Calculated properties

crystal	space group	case	method	remark	result	measured
monoclinic Ta3VO10	#6	+3.6% biaxial strain in the (001) plane	HSE03	-	computed lowest direct bandgap 2.770 eV	-
CaZrPt6B	P4mm	-	PET-OMat-S (machine-learned potential)	-	average volume per atom 16 Å³/atom	-
trigonal Nb4RuAlC2	#164	-	PET-OMAD-S (machine-learned potential)	-	lowest Γ-point phonon frequency excluding acoustic modes (imaginary reported as negative) 33.28 1/cm	-
monoclinic Pt3PdSi4	#6	-2.4% biaxial strain in the (001) plane	GGA-PBE	-	lattice parameter a 5.512 Å; cell length b 3.506 Å; lattice parameter c 6.177 Å; density ρ 11.18 g/cm3; mean nearest-neighbour distance 2.432 Å; shortest bond length from Pd to its first coordination sphere 2.432 Å	-
TiV2NbS8	Cmm2	-	BLYP	doubtful: it includes the strain energy of another functional's geometry	E_f -0.9 eV atom⁻¹	-
monoclinic Ga2Al2P3As	#6	+2.4% biaxial strain in the (100) plane	LDA	-	computed bandgap 0.9 eV	-
Sn3Ge3N8	R3	-	GGA-PBEsol	-	lattice parameter a 10.06 Å; lattice parameter c 6.248 Å; density ρ 6.245 g/cm3; mean nearest-neighbour distance 1.894 Å; shortest bond length from Sn to its first coordination sphere 1.986 Å; maximum first-shell bond length around tin 2.047 Å	-
tetragonal RbNaPb2F6	#123	-	LDA	-	computed bandgap 2.5 eV	-
hexagonal BN	#187	+3% biaxial strain in the (0001) plane, other dimensions held	rev-vdW-DF2	-	mean nearest-neighbour distance 1.493 Å; shortest bond length from B to its first coordination sphere 1.493 Å; maximum first-shell bond length around boron 1.493 Å	-
orthorhombic TiSi	#65	-	LDA	-	mean density of states in a window of roughly ±0.2 eV centred on EF 0.524 states/eV per atom	-
hexagonal In2GaAlO6	#187	+3% shear strain between [0001] and [11-20]	GGA-PBE	doubtful	harmonic average of the effective mass of holes over crystal directions 1.862 m_e	-
trigonal GeSi3	#156	-	GFN1-xTB (tight binding)	-	arithmetic mean of the Voigt and Reuss shear moduli 41.35 GPa; E_VRH 106.0 GPa; elastic stiffness constant C11 143.9 GPa; elastic stiffness constant C12 54.78 GPa; elastic stiffness constant C13 42.14 GPa; elastic stiffness constant C33 162.5 GPa	-
NiAs-type PtSb	P63/mmc	-	GGA-PBE	-	bulk modulus K 124 GPa	-
Ti4S7Se	R3m	-	PET-OMAD-S (machine-learned potential)	without LO-TO splitting	highest Γ-point phonon frequency 365 1/cm	-
GeSi5N8	Pm	+1.5% biaxial strain in the (001) plane	GFN1-xTB (tight binding)	-	harmonic average of the effective mass of holes over crystal directions 1.808 m_e; strain-induced change in total energy 5.108 meV per atom; avg. in-plane stress (+ = tension) 4.660 GPa	-
t-ZrO2	-	+3% shear strain between [001] and [100]	GW (G0W0 from PBE)	-	computed lowest direct bandgap 5.595 eV	ZrO2 (tetragonal, P42/nmc): smallest direct gap 5.87 eV (film, nanostructure, 5 nm layers in Al2O3 nanolaminate, Al2O3 absorption subtracted, optical transmission and reflection)